Computed values

Calculations on KSScSe [R3m, rhombohedral] with DFT (PBEsol) yield a computed smallest direct gap of 2.065 eV.

With BEEF-vdW, we obtain for Cd3O8Si2Sn [C2/m, monoclinic] a computed smallest direct gap of 1.859 eV.